Simulation summary

LaSb3O9 (Cmcm), at 600 K
functional: r²SCAN
lattice thermal conductivity κ<sub>L</sub> of an individual 100 nm crystallite along the a axis: 3.4 W/m-K
intragranular κ<sub>lat</sub> along the b axis (grain size 100 nm): 2.8 W/m-K
lattice thermal conductivity κ<sub>L</sub> of an individual 100 nm crystallite along the c axis: 2.5 W/m-K

IrNiSbO<sub>6</sub> (P4<sub>2</sub>nm, no. 102)
functional: r2SCAN+U and HSE06
elastic tensor component C<sub>11</sub>: 269 GPa
elastic tensor component C<sub>12</sub>: 186 GPa
elastic tensor component C<sub>13</sub>: 153 GPa
elastic tensor component C<sub>33</sub>: 450 GPa
elastic tensor component C<sub>44</sub>: 111 GPa
elastic tensor component C<sub>66</sub>: 197 GPa